Computed values

| formula | space group | theory | result |
|---|---|---|---|
| C₃₄H₂₀ | C2, No. 5 | r2SCAN+rVV10 | formation energy relative to the convex hull 336 meV atom⁻¹; cohesive energy (E_coh) 5.50 eV/atom; calculated density 1.22 g/cm3 |
| Sr2CrSnO6 | C2/m | r2SCAN+U | electron density-of-states effective mass 1.8 m_0; effective conduction band density of states (300 K) 5.8e+19 cm⁻³; energy separation to the next conduction band of the same spin 1.71 eV; energy separation to the opposite-spin conduction band minimum 1.60 eV; effective mass of holes 2.9 m_0; m*_DOS,h 1.8 m_0 |
| SrFe3Ge2 | P63/mmc | r2SCAN meta-GGA | elastic stiffness constant C11 164 GPa; elastic stiffness constant C12 73.6 GPa; elastic stiffness constant C13 31.4 GPa; elastic stiffness constant C33 137 GPa; elastic stiffness constant C44 48.1 GPa |
| La3AsTe2 | Immm | r2SCAN+rVV10 | ⟨V_Bader⟩(La) 24.2 Å^3; ⟨V_Bader⟩(As) 36.8 Å^3; ⟨V_Bader⟩(Te) 42.0 Å^3 |